DFT results

compound	system	theory	remark	Fermi level above the conduction band edge (undoped host with as many electrons in rigid bands) [eV]	density of states at the Fermi level (undoped host with as many electrons in rigid bands) [per eV per cm³]
BP (F-43m) with Ge on 6.25% of the B sites (2.7×10²¹ cm⁻³)	periodic array of neutral dopants, at the undoped r2SCAN lattice, no spin-orbit coupling	HSE06 on r²SCAN geometries	not checked against measurements	0.476	9.5e+21